Simulation summary

Au<sub>3</sub>In<sub>3</sub>BiSb<sub>2</sub> [#156] by r²SCAN+SOC (remark: doubtful) → density of states within about 0.4 eV of the Fermi level 0.412 states/eV per atom
WMn4Ru [F-43m], Mo substituting for W, 1 in 4 by r2SCAN meta-GGA (remark: doubtful: the average over energy may be far from the value at the Fermi level itself, and can even change the other way) → density of states within about 0.4 eV of the Fermi level 1.184 states/eV per atom
A15 Nb<sub>3</sub>Ge, Sc<sub>Nb</sub> center, doped with 16.7% scandium by WC → density of states within about 0.4 eV of the Fermi level 1.149 states/eV per atom
ordered Ba<sub>0.5</sub>Ca<sub>0.5</sub>N<sub>2</sub> [#5], C<sub>N</sub> center (site 2 of 2), 1 out of 16 by vdW-DF-C09 → density of states within about 0.4 eV of the Fermi level 0.441 states/eV per atom